First-principles data

optB86b-vdW gives a neutral Al interstitial in Al2TeSe in R3m (28-atom cell, from the pure elements) (remark: doubtful: it includes the strain energy of another functional's geometry) an energy of formation of 1.98 eV.
PET-OMat-S (machine-learned potential) predicts that a neutral Zr interstitial in Ca2HfZrS6 in R3 (30-atom cell, from the pure elements) has an energy of formation of -1.04 eV.